Calculated properties

Crystal; Symmetry; System; Method; Remark; Result
3C-SiC; F-43m; Li on Si's site, neutral, 3 unpaired electrons, 1e20 defects/cm³; HSE06 (partly with r2SCAN force constants) + T-matrix and Boltzmann transport; "the same calculation in r2SCAN missed its lab check; leaves out scattering by the defect's spin or reorientation; the change in the bonds probably reaches beyond the atoms calculated; from a small supercell, whose images affect the defect strongly"; "average mass-only phonon-defect scattering rate at 2 THz 0.036 ns⁻¹; average mass-only phonon-defect scattering rate at 3 THz 0.18 ns⁻¹; average mass-only phonon-defect scattering rate at 4 THz 0.58 ns⁻¹; average mass-only phonon-defect scattering rate at 6 THz 2.9 ns⁻¹; average mass-only phonon-defect scattering rate at 8 THz 11 ns⁻¹; average mass-only phonon-defect scattering rate at 12 THz 72 ns⁻¹"
beta-Ga2O3; C2/m; Co on Ga's site, octahedral Ga site, neutral, 1e20 defects/cm³; r2SCAN + T-matrix and Boltzmann transport; "this method missed its lab check; the longest shear waves are probably too slow"; average mass-only phonon-defect scattering rate at 1 THz 0.0019 ns⁻¹
C; Fd-3m; Zn on C's site, charge -2, no free-carrier scattering, 1e20 defects/cm³; r2SCAN + T-matrix and Boltzmann transport; this method missed its lab check on dopants that give free carriers; "average mass-only phonon-defect scattering rate at 4 THz 1.1 ns⁻¹; average mass-only phonon-defect scattering rate at 6 THz 9.1 ns⁻¹; average mass-only phonon-defect scattering rate at 8 THz 71 ns⁻¹; average mass-only phonon-defect scattering rate at 12 THz 300 ns⁻¹; average mass-only phonon-defect scattering rate at 16 THz 80 ns⁻¹; average mass-only phonon-defect scattering rate at 24 THz 75 ns⁻¹"
B3 aluminum arsenide; -; Se-on-As substitution (Se_As), q = +1, n_def = 1 × 10²⁰ cm⁻³, no scattering by free carriers; PBEsol (partly with r2SCAN force constants) + T-matrix and Boltzmann transport; "the same calculation in r2SCAN missed its lab check on dopants that give free carriers; the change in the bonds probably reaches beyond the atoms calculated"; "average mass-only phonon-defect scattering rate at 0.5 THz 5.8e-05 ns⁻¹; average mass-only phonon-defect scattering rate at 1 THz 0.0011 ns⁻¹; average mass-only phonon-defect scattering rate at 1.5 THz 0.0077 ns⁻¹; average mass-only phonon-defect scattering rate at 2 THz 0.050 ns⁻¹; average mass-only phonon-defect scattering rate at 3 THz 0.27 ns⁻¹; average mass-only phonon-defect scattering rate at 4 THz 0.27 ns⁻¹"
wurtzite aluminum nitride; P6_3mc; W-on-Al substitution (W_Al), charge state +1, 2 unpaired electrons, free-carrier scattering neglected, defect concentration 1 × 10²⁰ cm⁻³; HSE06 (partly with r2SCAN force constants) + T-matrix and Boltzmann transport; "the same calculation in r2SCAN missed its lab check on dopants that give free carriers; leaves out scattering by the defect's spin or reorientation"; "average mass-only phonon-defect scattering rate at 2 THz 7.4 ns⁻¹; average mass-only phonon-defect scattering rate at 3 THz 130 ns⁻¹; average mass-only phonon-defect scattering rate at 4 THz 530 ns⁻¹; average mass-only phonon-defect scattering rate at 6 THz 87 ns⁻¹; average mass-only phonon-defect scattering rate at 8 THz 58 ns⁻¹; average mass-only phonon-defect scattering rate at 12 THz 76 ns⁻¹"